Simulation summary

| compound | symmetry | method | Im ε_inter at ħω = 0.5 eV | Im ε_inter at ħω = 0.75 eV | Im ε_inter at ħω = 1 eV | Im ε_inter at ħω = 1.25 eV | Im ε_inter at ħω = 1.5 eV | Im ε_inter at ħω = 2 eV |
|---|---|---|---|---|---|---|---|---|
| Ca8Ag2Al | No. 12 | DFT (r2SCAN) | 87 | 59 | 36 | 23 | 15 | 8.9 |